Computed values

amorphous form of In2O3, O atom (bonded to 4 In; 2.53 Å from the defect) at interstitial H (charge -1; as a hydroxyl; nearest metals In at 2.5 Å, In at 2.6 Å, In at 2.7 Å, In at 2.8 Å and In at 2.9 Å) by HSE06 on r2SCAN geometries (remark: such values missed their lab check; a learned potential made the glass; it may ionize in a larger cell; metals trap two of the electrons, and in HSE06 such forms are almost never as stable as charge +1; includes a lasting rearrangement of the glass; the sign means little, as η is near 1) => C_Q (e²qQ/h) of ¹⁷O -2.55 MHz
amorphous mixed oxide of indium, gallium and zinc in the atomic proportions 10:1:1, O atom (bonded to 2 In and 2 Zn; to 3 In and 1 Zn without the defect; 3.34 Å from the defect) at an O vacancy (charge 0; the missing O was bonded to 4 In; nearest metals In at 1.8 Å, In at 2.0 Å, In at 2.4 Å, In at 2.7 Å and In at 3.9 Å) by LAK on r2SCAN geometries (remark: such values missed their lab check; a learned potential made the glass) => C_Q (e²qQ/h) of ¹⁷O -2.46 MHz
amorphous In-Ga oxide (In:Ga = 1:1), O atom (bonded to 2 In and 1 Ga; 3.13 Å from the defect) at an O vacancy holding one H (charge -1; as H on metal; the missing O was bonded to 2 In and 2 Ga; nearest metals Ga at 2.3 Å, In at 2.3 Å, Ga at 2.5 Å, In at 2.7 Å and Ga at 2.8 Å) by HSE06 on r2SCAN geometries (remark: such values missed their lab check; a learned potential made the glass; it may ionize in a larger cell; metals trap two of the electrons, and in HSE06 such forms are almost never as stable as charge +1) => C_Q (e²qQ/h) of ¹⁷O 6.43 MHz
amorphous InGaO_x (In/Ga = 1/5), O atom (bonded to 3 Ga; 2.66 Å from the defect) at interstitial H (charge -1; as H on metal; nearest metals Ga at 1.5 Å, Ga at 3.0 Å, Ga at 3.0 Å, Ga at 3.2 Å and Ga at 3.3 Å) by HSE06 on r2SCAN geometries (remark: such values missed their lab check; a learned potential made the glass; usually not the lowest form at this charge) => C_Q (e²qQ/h) of ¹⁷O 7.33 MHz
amorphous GaZnO_x (Ga/Zn = 1/5), O atom (bonded to 3 Ga; 2.80 Å from the defect) at an O vacancy holding two H (charge +2; as one H on metal and a hydroxyl; the missing O was bonded to 2 Ga and 1 Zn; nearest metals Ga at 1.7 Å, Zn at 2.0 Å, Ga at 2.9 Å, Zn at 3.0 Å and Ga at 3.3 Å) by r2SCAN (remark: such values missed their lab check; a learned potential made the glass) => C_Q (e²qQ/h) of ¹⁷O 5.15 MHz, quadrupolar asymmetry 0.82
amorphous InGaZnO4 of low density (5.24 g/cm³), O atom (bonded to 2 In and 1 Zn; to 2 In and 2 Zn without the defect; 2.39 Å from the defect) at an O vacancy with one H 4.2 Å away (charge -1; as H on metal; the missing O was bonded to 2 In and 1 Zn; the metals nearest to the vacant site are In at 1.6 Å, In at 1.8 Å, Zn at 2.2 Å, Zn at 2.6 Å and In at 3.4 Å) by LAK on r2SCAN geometries (remark: such values missed their lab check; a learned potential made the glass; metals trap two of the electrons, and in HSE06 such forms are almost never as stable as charge +1) => C_Q (e²qQ/h) of ¹⁷O 3.32 MHz
amorphous InZnO_x (In/Zn = 5/1), O atom (bonded to 2 In and 1 Zn; to 3 In and 1 Zn without the defect; 3.16 Å from the defect) at interstitial H (charge -1; as H on metal; nearest metals In at 1.8 Å, Zn at 1.9 Å, In at 2.8 Å, Zn at 2.9 Å and In at 2.9 Å) by HSE06 on r2SCAN geometries (remark: such values missed their lab check; a learned potential made the glass; usually not the lowest form at this charge) => C_Q (e²qQ/h) of ¹⁷O 3.74 MHz
amorphous InZnO_x (In/Zn = 1/3), O atom (bonded to 3 In at 2.06 to 2.12 Å), melt-quench model no. 7, without defects by HSE06 on r2SCAN geometries (remark: such values missed their lab check; a learned potential made the glass) => C_Q (e²qQ/h) of ¹⁷O 4.90 MHz